Simulation summary

B4N3As [P3m1], ε_biax = +2.4% in the (0001) plane / GFN1-xTB (tight binding) / mean atomic volume: 8.1 Å³/atom
BiFrBr6 [R-3], ε_biax = +2.25% in the (11-20) plane / PBEsol / mean atomic volume: 36.2 Å³/atom
La4AsPCl4 [C2/m] / rVV10 / frequency of the lowest Γ-point optical mode (negative values denote imaginary frequencies): 71.89 cm^-1
cadmium indium sulfide (CdIn2S4) [I-42m] / PBE0+SOC / calculated VBM–CBM gap: 3.00 eV; vs experimental value: CdIn2S4 (Fd-3m): band gap = 2.21 eV (300 K, indirect, reflectivity)
ordered AlP0.75As0.25 [R-3m] / HSE06 / enthalpy of formation: -0.36 eV atom⁻¹
Al2ZnMgSr [Imm2] / HSE06 (remark: doubtful: it includes the strain energy of another functional's geometry) / enthalpy of formation: -0.22 eV atom⁻¹
Bi4YLa3 [Cmmm], shear strain of +6.75% between the [100] and [001] directions / PBEsol / frequency of the lowest Γ-point optical mode (negative values denote imaginary frequencies): 42.74 cm^-1
Bi3Sr6IBr2 [C2/m], (001) biaxial strain, ε∥ = +4.5%, ε⊥ = 0 / HSE06 / mean nearest-neighbour distance: 3.424 Å / shortest Sr–X distance (X in the first shell): 3.343 Å / first-shell Sr bond distance (max.): 3.697 Å
magnesium germanium nitride (MgGeN2) [R3m], -0.5% [0001] uniaxial strain / AM05 / strain energy per atom: 0.255 meV atom⁻¹ / uniaxial stress σ (positive in tension): -1.338 GPa
PtLaAsO6 [P312] / PBEsol / Debye temperature from elastic constants: 399.4 K
PdHf2N [R3m] / HSE06 / mean atomic volume: 15.2 Å³/atom
Ga3InP3Sb [R3m] / PBEsol (remark: without LO-TO splitting) / highest Γ-point phonon frequency: 345 cm^-1